Cs2CdI4 (cesium tetraiodocadmate) in C2221, orthorhombic, gap: HSE06, wavelength: 589, thickness: 500 / r2SCAN+rVV10 with independent particles and HSE06's gap, at 589 nm / refractive index at 589 nm (for photon energies below the direct gap): 1.91 / birefringence at 589 nm (if below the direct band gap): 0.015
ScCrF5 in C2/c, monoclinic / r2SCAN+U (remark: the magnetic order is undecided) / magnetic moment per atom: 0.57 Bohr magnetons per atom
BeBC in P-3m1, trigonal / r²SCAN / magnetic moment per atom: 0.00 Bohr magnetons per atom
Ba2Cd(BO3)2 in R-3m, rhombohedral / r²SCAN / formation energy: -2.69 eV/atom